Compound; Space group; System; Functional; Remark; Computed E_gap [eV]
Ca4Au2PbBi; R-3m; -; GGA-PBE; -; 0.0
GeSi4C5; P3m1; -; HSE06@PBE; -; 2.6
SnMgO2; P4mm, #99; -; HSE06@PBE; -; 2.3
WMo3S8; P-6m2, #187; -0.75% axial strain in the [11-20] direction; HSE06@PBE; doubtful: the k-points may have missed a band edge, or a crossing of bands; 1.3
B2Al2Sb3As; R3m, #160; -; HSEsol; -; 0.0
Mo3SnTe8; Pmm2, #25; under +6.75% shear between [100] and [001]; rev-vdW-DF2; -; 0.0
CSi2O6; C2, #5; -; GW (G₀W₀@PBEsol); -; 8.9
WCrP2Br2; P-6m2, #187; at the lattice parameters of WMoP2Br2; rev-vdW-DF2; -; 0.0